crystal & system & theory & net charge of the adsorbed species by Bader partitioning [e] & adsorbate-induced shift of the vacuum level [eV] \\
\hline
AlMe2(OiPr) adsorbed on bare wurtzite ZnO(10-10) & undissociated, 0.75 molecules/nm² & r2SCAN+rVV10 & 0.11 & -0.11 \\